Bi3InTe6 (R3m) by r²SCAN+rVV10 -> density 7.35 g/cm^3, decomposition energy (negative if stable) 11 meV atom⁻¹, cohesive energy 2.83 eV atom⁻¹